1. InP(110) (F-43m)/Al5C3N(0001) (P63/mmc) interface: r2SCAN+rVV10 work of interfacial separation 0.48 J m-2, minimum interfacial distance 2.52 angstrom, interfacial dipole 0.61 eV
2. Ta2B(101) (I4/mcm)/CsHgF3(100) (Pm-3m) interface: r2SCAN+rVV10 (remark: this method failed a lab check: work of separation) work of interfacial separation 4.27 J m-2
3. Gd2O3(110) (Ia-3)/ZnSe2(110) (Pa-3) interface: r2SCAN+rVV10 work of interfacial separation 0.83 J m-2, minimum interfacial distance 1.86 angstrom, interfacial dipole -1.30 eV
4. Zr(10-11) (P63/mmc)/BaMgF4(010) (Cmc21) interface: r2SCAN+rVV10 (remark: this method failed a lab check: work of separation) work of interfacial separation 0.80 J m-2
5. Hf3Ge2(100) (P4/mbm)/Ta(100) (Im-3m) interface: r2SCAN+rVV10 work of interfacial separation 4.26 J m-2, minimum interfacial distance 2.59 angstrom, contact potential difference Φ(Hf3Ge2) − Φ(Ta) -0.48 eV
6. KMgH3(110) (Pm-3m)/GaF3(10-14) (R-3c) interface: r2SCAN+rVV10 work of interfacial separation 1.79 J m-2, minimum interfacial distance 1.56 angstrom, interfacial dipole -2.46 eV
7. Mg2Ge(111) (Fm-3m)/Cu2HgSiSe4(010) (Pmn21) interface: r2SCAN+rVV10 work of interfacial separation 0.67 J m-2, minimum interfacial distance 2.25 angstrom, interfacial dipole -0.96 eV
8. TbZn(110) (Pm-3m)/GaS(0001) (P63/mmc) interface: r2SCAN+rVV10 (remark: this method failed a lab check: work of separation) work of interfacial separation 1.06 J m-2
9. ζ-Fe2N-type V2C(111) covered by In(101): r2SCAN+rVV10 work of separation (WoS) 2.38 J m-2, adhesion energy W_ad (capped at twice the metal's surface energy) 1.03 J m-2, angle of contact 0 °, interfacial distance 1.69 angstrom
10. P63/mmc Ti3Al(10-10) on I41/amd ZrSiO4(110): r2SCAN+rVV10 (remark: this method failed a lab check: work of separation) work of interfacial separation 2.13 J m-2
11. P63/mmc MoS2(0001) on Fm-3m PbS(111): r2SCAN+rVV10 work of interfacial separation 0.26 J m-2, minimum interfacial distance 3.29 angstrom, interfacial dipole 0.55 eV
12. MoP(10-11) (P-6m2)/TaB(001) (Cmcm) interface: r2SCAN+rVV10 work of interfacial separation 5.91 J m-2, minimum interfacial distance 2.32 angstrom, contact potential difference Φ(MoP) − Φ(TaB) 0.68 eV